Calculated properties

free-standing (100) slab of polar orthorhombic (Pca21) HfO2 with 6 cation layers, polar axis c, with 1 HCl taken up on each face per 25 Å² cell | one-shot HSE06 on r2SCAN+rVV10 orbitals and geometries (remark: not checked against measurements) | surface energy γ (mean of both faces, relative to the crystal and free HCl at 0 K): 0.7 J/m^2 | E_form from bulk monoclinic P21/c and free molecular HCl at 0 K: 247.9 meV per cation | polymorph energy of the bulk from which the slab was cut, measured from the monoclinic (P21/c) bulk: 71.9 meV per cation | total-energy change on adsorption per HCl added to the pristine slab (negative if stabilizing): -1.358 eV
a free-standing (001) film of 6 cation layers cut from monoclinic (P21/c) ZrO2, with 2 HF taken up on each face per 27 Å² cell | r2SCAN on r2SCAN+rVV10 geometries (remark: not checked against measurements) | surface energy γ (mean of both faces, relative to the crystal and free HF at 0 K): -0.8 J/m^2 | E_form from bulk monoclinic P21/c and free molecular HF at 0 K: -211.3 meV per cation | total-energy change on adsorption per HF added to the pristine slab (negative if stabilizing): -1.958 eV
m-Hf0.5Zr0.5O2 (-111) slab in vacuum (P21/c, 5 cation layers), Hf and Zr in alternate planes, with 4 × (O replaced by NH) on each face per 44 Å² cell | PBEsol on r2SCAN+rVV10 geometries (remark: not checked against measurements) | surface energy γ (mean of both faces, relative to the crystal and free NH3 and H2O at 0 K): 2.6 J/m^2 | energy with respect to the bulk monoclinic (P21/c) phase and isolated NH3 and H2O molecules at 0 K: 724.1 meV per cation | E_sub per O replaced by NH (referenced to the clean slab, NH3 consumed, H2O formed, negative if favored): 1.037 eV